gas-phase dissociative ionization e⁻ + NMe2Pr → nPr + NMe2⁺ (rearranged) + 2 e⁻, parent molecule: N,N-dimethylpropylamine / CCSD(T)//ωB97X-D3(BJ) / 0 K thermochemical threshold energy 9.07 eV
gas-phase dissociative ionization e⁻ + SnMe(NMe2)2 → SnMe(NMe2) + NMe2⁺ (rearranged) + 2 e⁻ / PBE0-D3(BJ)//ωB97X-D3(BJ) (remark: not checked against measurements) / 0 K thermochemical threshold energy 6.90 eV
gas-phase dissociative ionization e⁻ + MnCp(C2Me2)(CO) → Mn(C2Me2)(CO)⁺ + Cp + 2 e⁻, C2Me2: 2-butyne / ωB97M-V//ωB97X-D3(BJ) (remark: not checked against measurements; a ground state's spin is unsure) / 0 K thermochemical threshold energy 8.93 eV
gas-phase dissociative electron attachment e⁻ + MoCpBr2 → MoCpBr⁻ + Br / CCSD(T)//ωB97X-D3(BJ) (remark: not checked against measurements) / 0 K thermochemical threshold energy 2.22 eV
gas-phase ion-pair formation e⁻ + SeH(NMe2) → SeH⁻ + NMe2⁺ (rearranged) + e⁻ / CCSD(T)//ωB97X-D3(BJ) (remark: not checked against measurements) / 0 K thermochemical threshold energy 5.66 eV
gas-phase dissociative ionization e⁻ + Se(NH2)(NEt2) → Se(NEt2) + NH2⁺ + 2 e⁻ / ωB97M-V//ωB97X-D3(BJ) (remark: not checked against measurements) / 0 K thermochemical threshold energy 13.29 eV
gas-phase dissociative ionization e⁻ + InPhCl2 → InCl2 + Ph⁺ + 2 e⁻ / CCSD(T)//ωB97X-D3(BJ) (remark: not checked against measurements) / 0 K thermochemical threshold energy 11.42 eV
electron-attachment-induced NiPr2 loss from gas-phase MgH(NiPr2) giving MgH⁻ / CCSD(T)//ωB97X-D3(BJ) (remark: not checked against measurements) / 0 K thermochemical threshold energy 2.35 eV
the gas-phase ion-pair formation e⁻ + BMe2(NiPr2) → BMe2⁻ + NiPr2⁺ (rearranged) + e⁻ / PBE0-D3(BJ)//ωB97X-D3(BJ) (remark: not checked against measurements) / 0 K thermochemical threshold energy 9.66 eV
gas-phase dissociative ionization e⁻ + ScCl3(OMe2) → ScCl3 + Me2O⁺ + 2 e⁻ / CCSD(T)//ωB97X-D3(BJ) (remark: not checked against measurements) / 0 K thermochemical threshold energy 11.57 eV
gas-phase dissociative ionization e⁻ + AlMe(NMe2)2 → Al(NMe2)2 + CH3⁺ + 2 e⁻ / CCSD(T)//ωB97X-D3(BJ) (remark: not checked against measurements) / 0 K thermochemical threshold energy 13.41 eV
gas-phase ion-pair formation e⁻ + Sn(MeCp)2 → Sn(MeCp)⁺ + MeCp⁻ + e⁻ / r2SCAN-D4//ωB97X-D3(BJ) (remark: not checked against measurements) / 0 K thermochemical threshold energy 6.09 eV